First-principles data

Calculations on LiAc2MnO6 (Fm-3m) with r2SCAN yield a Curie temperature T_C of 167 K, a mean-field transition temperature T_MF of 188 K, a θ_CW of 188 K and a spin-wave bandwidth of 62 meV.